Simulation summary

orthorhombic Zn3SeTe2 (space group #21) by PET-OMat-S (machine-learned potential) → bulk modulus B 52 GPa